Simulation summary

ordered Ba₀.₇₅Sr₀.₂₅Po in Pm3̄m, No. 221
functional: PBEsol
calculated smallest direct gap: 1.319 eV

TaAg₂ in Immm, No. 71
functional: r²SCAN
volume: 17.1 Å³/atom